tantalum oxytrifluoride in Cmcm, orthorhombic, T = 600 K
functional: r2SCAN+rVV10
upper cut-off frequency enclosing 50% of the integrated spectral thermal conductivity κ(ω) for 100 nm grains: 90 cm-1
upper cut-off frequency enclosing 90% of the integrated spectral thermal conductivity κ(ω) for 100 nm grains: 790 cm-1

K2Mn3(HPO3)4 in R-3m, rhombohedral, T = 300 K
functional: r2SCAN+U
upper cut-off frequency enclosing 50% of the integrated spectral thermal conductivity κ(ω) for 100 nm grains: 74 cm-1
upper cut-off frequency enclosing 90% of the integrated spectral thermal conductivity κ(ω) for 100 nm grains: 169 cm-1

Ag2In2GeO6 in C2/m, monoclinic, T = 300 K
functional: r2SCAN
upper cut-off frequency enclosing 50% of the integrated spectral thermal conductivity κ(ω) for 100 nm grains: 106 cm-1
upper cut-off frequency enclosing 90% of the integrated spectral thermal conductivity κ(ω) for 100 nm grains: 209 cm-1

Y2CoTiO6 in P2_1/c, monoclinic, T = 300 K
functional: r2SCAN+U
upper cut-off frequency enclosing 50% of the integrated spectral thermal conductivity κ(ω) for 100 nm grains: 83 cm-1
upper cut-off frequency enclosing 90% of the integrated spectral thermal conductivity κ(ω) for 100 nm grains: 257 cm-1

BaTh(PO4)2 in C2/c, at 600 K
functional: r2SCAN
upper cut-off frequency enclosing 50% of the integrated spectral thermal conductivity κ(ω) for 100 nm grains: 52 cm-1
upper cut-off frequency enclosing 90% of the integrated spectral thermal conductivity κ(ω) for 100 nm grains: 558 cm-1

Sr3MgPdO6 in R-3c, at 300 K
functional: r2SCAN
upper cut-off frequency enclosing 50% of the integrated spectral thermal conductivity κ(ω) for 100 nm grains: 88 cm-1
upper cut-off frequency enclosing 90% of the integrated spectral thermal conductivity κ(ω) for 100 nm grains: 219 cm-1

BaGeIrO6 in P312, trigonal, T = 300 K
functional: r2SCAN
upper cut-off frequency enclosing 50% of the integrated spectral thermal conductivity κ(ω) for 100 nm grains: 67 cm-1
upper cut-off frequency enclosing 90% of the integrated spectral thermal conductivity κ(ω) for 100 nm grains: 243 cm-1

KPr(SeO4)2 in P2_1/c, monoclinic, T = 300 K
functional: r2SCAN
upper cut-off frequency enclosing 50% of the integrated spectral thermal conductivity κ(ω) for 100 nm grains: 44 cm-1
upper cut-off frequency enclosing 90% of the integrated spectral thermal conductivity κ(ω) for 100 nm grains: 152 cm-1

MnV3O8 in Cm, monoclinic, T = 600 K
functional: r2SCAN+U
upper cut-off frequency enclosing 50% of the integrated spectral thermal conductivity κ(ω) for 100 nm grains: 79 cm-1
upper cut-off frequency enclosing 90% of the integrated spectral thermal conductivity κ(ω) for 100 nm grains: 327 cm-1

CuPt-ordered InGaAs2, T = 600 K
functional: r2SCAN+rVV10
upper cut-off frequency enclosing 50% of the integrated spectral thermal conductivity κ(ω) for 100 nm grains: 60 cm-1
upper cut-off frequency enclosing 90% of the integrated spectral thermal conductivity κ(ω) for 100 nm grains: 133 cm-1

GaAlF6 in R-3, rhombohedral, T = 300 K
functional: r2SCAN
upper cut-off frequency enclosing 50% of the integrated spectral thermal conductivity κ(ω) for 100 nm grains: 114 cm-1
upper cut-off frequency enclosing 90% of the integrated spectral thermal conductivity κ(ω) for 100 nm grains: 307 cm-1

BaZn2Si2O7 in Cmcm, at 300 K
functional: r2SCAN
upper cut-off frequency enclosing 50% of the integrated spectral thermal conductivity κ(ω) for 100 nm grains: 57 cm-1
upper cut-off frequency enclosing 90% of the integrated spectral thermal conductivity κ(ω) for 100 nm grains: 159 cm-1

Sc2Se2S in C2/m, at 300 K
functional: r2SCAN
upper cut-off frequency enclosing 50% of the integrated spectral thermal conductivity κ(ω) for 100 nm grains: 68 cm-1
upper cut-off frequency enclosing 90% of the integrated spectral thermal conductivity κ(ω) for 100 nm grains: 177 cm-1

Mg2Sn2As3P in C2, monoclinic, T = 300 K
functional: r2SCAN+rVV10
upper cut-off frequency enclosing 50% of the integrated spectral thermal conductivity κ(ω) for 100 nm grains: 52 cm-1
upper cut-off frequency enclosing 90% of the integrated spectral thermal conductivity κ(ω) for 100 nm grains: 128 cm-1

Cu2InAlS4 in I-42m, tetragonal, T = 600 K
functional: r2SCAN
upper cut-off frequency enclosing 50% of the integrated spectral thermal conductivity κ(ω) for 100 nm grains: 44 cm-1
upper cut-off frequency enclosing 90% of the integrated spectral thermal conductivity κ(ω) for 100 nm grains: 81 cm-1

Ti2Ni2GaBi in I-42d, at 300 K
functional: r2SCAN
upper cut-off frequency enclosing 50% of the integrated spectral thermal conductivity κ(ω) for 100 nm grains: 70 cm-1
upper cut-off frequency enclosing 90% of the integrated spectral thermal conductivity κ(ω) for 100 nm grains: 144 cm-1

CoPtIrO6 in P-31c, trigonal, T = 300 K
functional: r2SCAN+U
upper cut-off frequency enclosing 50% of the integrated spectral thermal conductivity κ(ω) for 100 nm grains: 91 cm-1
upper cut-off frequency enclosing 90% of the integrated spectral thermal conductivity κ(ω) for 100 nm grains: 210 cm-1

LiEuPS4 in I4_1/acd, tetragonal, T = 300 K
functional: r2SCAN
upper cut-off frequency enclosing 50% of the integrated spectral thermal conductivity κ(ω) for 100 nm grains: 30 cm-1
upper cut-off frequency enclosing 90% of the integrated spectral thermal conductivity κ(ω) for 100 nm grains: 101 cm-1

GeSbP in Pm, at 300 K
functional: r2SCAN+rVV10
upper cut-off frequency enclosing 50% of the integrated spectral thermal conductivity κ(ω) for 100 nm grains: 63 cm-1
upper cut-off frequency enclosing 90% of the integrated spectral thermal conductivity κ(ω) for 100 nm grains: 132 cm-1

MgNiF6 in R-3, at 600 K
functional: r2SCAN+U
upper cut-off frequency enclosing 50% of the integrated spectral thermal conductivity κ(ω) for 100 nm grains: 82 cm-1
upper cut-off frequency enclosing 90% of the integrated spectral thermal conductivity κ(ω) for 100 nm grains: 285 cm-1

BaMg2Ga2N4 in Cm, monoclinic, T = 300 K
functional: r2SCAN
upper cut-off frequency enclosing 50% of the integrated spectral thermal conductivity κ(ω) for 100 nm grains: 99 cm-1
upper cut-off frequency enclosing 90% of the integrated spectral thermal conductivity κ(ω) for 100 nm grains: 298 cm-1

Ba2MgAsP in Cmc21, at 300 K
functional: r2SCAN+rVV10
upper cut-off frequency enclosing 50% of the integrated spectral thermal conductivity κ(ω) for 100 nm grains: 47 cm-1
upper cut-off frequency enclosing 90% of the integrated spectral thermal conductivity κ(ω) for 100 nm grains: 173 cm-1

VCoAs in Pnma, at 600 K
functional: r2SCAN
upper cut-off frequency enclosing 50% of the integrated spectral thermal conductivity κ(ω) for 100 nm grains: 116 cm-1
upper cut-off frequency enclosing 90% of the integrated spectral thermal conductivity κ(ω) for 100 nm grains: 224 cm-1

magnesium thioaluminate in Pnma, orthorhombic, T = 300 K
functional: r2SCAN
upper cut-off frequency enclosing 50% of the integrated spectral thermal conductivity κ(ω) for 100 nm grains: 88 cm-1
upper cut-off frequency enclosing 90% of the integrated spectral thermal conductivity κ(ω) for 100 nm grains: 233 cm-1

MoO2Te in P-1, triclinic, T = 300 K
functional: r2SCAN+U
upper cut-off frequency enclosing 50% of the integrated spectral thermal conductivity κ(ω) for 100 nm grains: 97 cm-1
upper cut-off frequency enclosing 90% of the integrated spectral thermal conductivity κ(ω) for 100 nm grains: 231 cm-1

Ca2MnN3 in C2/c, monoclinic, T = 300 K
functional: r2SCAN
upper cut-off frequency enclosing 50% of the integrated spectral thermal conductivity κ(ω) for 100 nm grains: 97 cm-1
upper cut-off frequency enclosing 90% of the integrated spectral thermal conductivity κ(ω) for 100 nm grains: 346 cm-1

RhSb3S8 in R-3m, rhombohedral, T = 600 K
functional: r2SCAN+rVV10
upper cut-off frequency enclosing 50% of the integrated spectral thermal conductivity κ(ω) for 100 nm grains: 56 cm-1
upper cut-off frequency enclosing 90% of the integrated spectral thermal conductivity κ(ω) for 100 nm grains: 131 cm-1

strontium orthosilicate in Fddd, orthorhombic, T = 300 K
functional: r2SCAN
upper cut-off frequency enclosing 50% of the integrated spectral thermal conductivity κ(ω) for 100 nm grains: 72 cm-1
upper cut-off frequency enclosing 90% of the integrated spectral thermal conductivity κ(ω) for 100 nm grains: 167 cm-1

magnesium hafnate in R3c, rhombohedral, T = 600 K
functional: r2SCAN
upper cut-off frequency enclosing 50% of the integrated spectral thermal conductivity κ(ω) for 100 nm grains: 84 cm-1
upper cut-off frequency enclosing 90% of the integrated spectral thermal conductivity κ(ω) for 100 nm grains: 159 cm-1

Cu2ZnSiTeSe3 in Cm, monoclinic, T = 600 K
functional: r2SCAN
upper cut-off frequency enclosing 50% of the integrated spectral thermal conductivity κ(ω) for 100 nm grains: 40 cm-1
upper cut-off frequency enclosing 90% of the integrated spectral thermal conductivity κ(ω) for 100 nm grains: 86 cm-1

FeRuO4 in P2_1/c, monoclinic, T = 600 K
functional: r2SCAN+U
upper cut-off frequency enclosing 50% of the integrated spectral thermal conductivity κ(ω) for 100 nm grains: 107 cm-1
upper cut-off frequency enclosing 90% of the integrated spectral thermal conductivity κ(ω) for 100 nm grains: 240 cm-1

K4ZrTe4 in P4_2/nmc, tetragonal, T = 300 K
functional: r2SCAN+rVV10
upper cut-off frequency enclosing 50% of the integrated spectral thermal conductivity κ(ω) for 100 nm grains: 22 cm-1
upper cut-off frequency enclosing 90% of the integrated spectral thermal conductivity κ(ω) for 100 nm grains: 57 cm-1